DFT results

- KGe2N3 [Cmc21, no. 36]: r²SCAN mean electron effective mass 0.26 electron masses
- ScMn2Al10 [Cmcm, no. 63]: r²SCAN states at the Fermi level per eV per atom of its element (Sc 3d) 0.71, states at the Fermi level per eV per atom of its element (Mn 3d) 0.88, states at the Fermi level per eV per atom of its element (Al 3p) 0.20
- Sr2Rh2Ga [Immm, no. 71]: r²SCAN plasma frequency 4.24 eV, rms Fermi velocity 5.59 ×10⁵ m/s, resistivity times mean free path 17.0 ×10⁻¹⁶ Ω m², lowest plasma frequency 2.90 eV, highest plasma frequency 5.51 eV, resistivity times mean free path along best axis 11.1 ×10⁻¹⁶ Ω m²
- Pr5Ni6In11 [Cmmm, no. 65]: r²SCAN shear modulus 43.3 GPa, Young's modulus 111 GPa, Poisson ratio 0.28, density 8.14 g/cm³, hydrostatic bulk modulus 83.2 GPa, universal anisotropy index 0.04
- Li4BiInO6 [C2, no. 5]: r²SCAN calculated band gap 2.43 eV
- La2Rh4ZnGe3 [P-4m2, no. 115]: r²SCAN reflectance (450 nm) 49 %, reflectance (550 nm) 52 %, reflectance (633 nm) 51 %, reflectance (650 nm) 51 %
- VPt2Al4 [R-3m, no. 166]: r²SCAN formation energy -0.92 eV per atom
- Ba3Ti2S7 [I4/mmm, no. 139]: r²SCAN volume 24.3 Å³ per atom
- TbRhZn [Pnma]: r²SCAN width of hyperbolic range 0.00 eV, mean interband ε2 from 800 to 2500 nm 37
- Sc4Rh3Pd [R-3m, no. 166]: r²SCAN mean interband ε2 from 800 to 2500 nm 26
- NiCr2S4 [C2/m, no. 12]: r²SCAN bulk over shear modulus 1.49, longitudinal sound speed 5.99 km/s, transverse sound speed 3.57 km/s, mean sound speed 3.95 km/s, Debye temperature 466 K, minimum lattice thermal conductivity 1.1 W/(m K)
- Mn2ScO4 [Imma, no. 74]: r²SCAN+U energy above hull 36 meV/atom, density 4.41 g/cm³